DFT results

Within HSE, FrFeCr2O8 in P-3 is found to have a theoretical E$_g$^dir of 3.29 eV and a theoretical SOC-corrected band gap of 3.24 eV.
C$_8$H$_{30}$N$_4$O$_{12}$P$_4$ in P$\bar{1}$ was studied in HSE, where its theoretical E$_g$^dir equals 7.64 eV and its theoretical SOC-corrected band gap equals 7.64 eV.
Within HSE, NpTlLiCl$_5$ in C2/c is found to have a theoretical E$_g$^dir of 3.80 eV.
Within HSE, SnCd$_2$Tl$_3$F$_9$ in P$\bar{3}$m1 is found to have a theoretical E$_g$^dir of 3.18 eV, a theoretical SOC-corrected band gap of 2.99 eV and a theoretical minimum direct band gap with spin-orbit coupling of 2.99 eV.
C$_{24}$H$_{34}$N$_4$O$_6$ in P$\bar{1}$ was studied in HSE, where its theoretical E$_g$^dir equals 4.37 eV and its theoretical SOC-corrected band gap equals 4.37 eV.
Within HSE, RbVS$_2$O$_8$ in P$\bar{3}$ is found to have a theoretical E$_g$^dir of 3.45 eV.
UPbK$_2$Br$_8$ in P2/m was studied in HSE, where its theoretical E$_g$^dir equals 2.58 eV.
Within HSE, SrH$_4$P$_2$O$_8$ in P1 is found to have a theoretical E$_g$^dir of 7.68 eV and a theoretical SOC-corrected band gap of 7.61 eV.